{"formula": "O vacancy with added N near the amorphous SiO2/amorphous InGaZnO4 interface (model 2)", "case": "a-InGaZnO4 side of interface 1, d = 2.3 Å", "xc": "HSE06", "remark": "one site in one model; this method missed its lab check", "a_iso (14N, atom with the most spin, q = +3) [MHz]": 23.4}